DFT results

We ran rSCAN on Ag₃VSe₄ [No. 215] and found that its theoretical band gap is 0.72 eV.
When the (010) surface of Ag2MnCr2S6 [C2/m] (10.2 Å film) is calculated with HSE06, the theoretical band gap is 1.04 eV.
When Ta₆Ru₅Rh (1 0 0) [No. 12] (film thickness 6.2 Å) is calculated with HSE06, the theoretical band gap is 0.00 eV.
We ran r2SCAN+D3(BJ) on Ba₂AuP (112̄0) [No. 166] (film thickness 9.3 Å) and found that its theoretical band gap is 0.85 eV.
When PdZrAs₂ (1 0 0) [No. 129] (film thickness 9.7 Å) is calculated with MGGAC, the theoretical band gap is 0.00 eV.
When Rb₂NaIrCl₆ [No. 164] is calculated with HSEsol, the theoretical band gap is 3.64 eV.
When Mn₃N₂ [No. 167] is calculated with AM05, the theoretical band gap is 0.00 eV.
When CsIBr₂ (112̄0) [No. 166] (film thickness 6.4 Å) is calculated with vdW-DF3-opt1, the theoretical band gap is 1.82 eV.
We ran HSE06 on Sr₄Ca₃Zn₂ (0 1 0) [No. 12] (film thickness 8.5 Å) and found that its theoretical band gap is 0.00 eV.
We ran rVV10 on a freestanding sheet of TaMo₄S₁₀ [No. 8] (1L) and found that its theoretical band gap is 0.00 eV.
When BaMgAu₂Zn [No. 119] is calculated with HISS, the theoretical band gap is 0.00 eV.
We ran HISS on FeCo₇ (112̄0) [No. 187] (film thickness 3.7 Å) and found that its theoretical band gap is 0.00 eV.